Computed values

At the DFT (r2SCAN) level, the (111) surface of Nd2PtO4 [Cmce] shows a surface energy σ of 1.31 J/m².

According to r2SCAN+rVV10, the (110) surface of ullmannite-type IrSbSe has a surface energy σ of 1.80 J/m².

According to r2SCAN+rVV10, the (021) surface of CuCrAs2S6 [No. 5] (remark: perhaps lowered by a distortion) has a surface energy σ of 0.22 J/m².

According to DFT (r2SCAN), the (100) surface of Zr5C4 [No. 2] has a surface energy σ of 1.82 J/m².